Computed values

ZrMnCoP2 [I-4m2]
functional: r2SCAN meta-GGA
shear modulus: 122 GPa
Young's modulus: 307 GPa
Poisson ratio: 0.26
density: 6.94 g/cm³
hydrostatic bulk modulus: 212 GPa
universal anisotropy index: 0.08

CaSO3 [P21/m]
functional: r2SCAN meta-GGA
shear modulus: 33.9 GPa
Young's modulus: 87.9 GPa
Poisson ratio: 0.30
density: 3.18 g/cm³
hydrostatic bulk modulus: 68.7 GPa
universal anisotropy index: 1.9

HfPtAg [P4/nmm]
functional: r2SCAN meta-GGA
shear modulus: 64.0 GPa
Young's modulus: 169 GPa
Poisson ratio: 0.32
density: 14.9 g/cm³
hydrostatic bulk modulus: 153 GPa
universal anisotropy index: 1.2

RhGeTe [P21/c]
functional: r2SCAN meta-GGA
shear modulus: 73.4 GPa
Young's modulus: 182 GPa
Poisson ratio: 0.24
density: 8.34 g/cm³
hydrostatic bulk modulus: 116 GPa
universal anisotropy index: 0.50

ScNiGa2 [Cmcm]
functional: r2SCAN meta-GGA
shear modulus: 69.2 GPa
Young's modulus: 174 GPa
Poisson ratio: 0.26
density: 6.60 g/cm³
hydrostatic bulk modulus: 119 GPa
universal anisotropy index: 0.62

Nb3Al2 [P4/mbm]
functional: r2SCAN meta-GGA
shear modulus: 104 GPa
Young's modulus: 258 GPa
Poisson ratio: 0.24
density: 6.46 g/cm³
hydrostatic bulk modulus: 165 GPa
universal anisotropy index: 0.15

Fe2IrPd [P4/mmm]
functional: r2SCAN meta-GGA
shear modulus: 92.0 GPa
Young's modulus: 240 GPa
Poisson ratio: 0.31
density: 12.6 g/cm³
hydrostatic bulk modulus: 206 GPa
universal anisotropy index: 1.2

CaCd(OH)2Cl2 [P3m1]
functional: r²SCAN+rVV10
shear modulus: 20.3 GPa
Young's modulus: 53.8 GPa
Poisson ratio: 0.32
density: 3.54 g/cm³
hydrostatic bulk modulus: 48.3 GPa
universal anisotropy index: 0.35